Within r2SCAN+D3(BJ), In₂Ga₃AsSb₄ [Imm2] is found to have a theoretical energy gap between occupied and unoccupied states of 0.089 eV.

Within HSE12s, the (010) surface of Sr2Ag2In [C2/c] (12.2 Å film) is found to have a theoretical band-gap energy of 0.00 eV.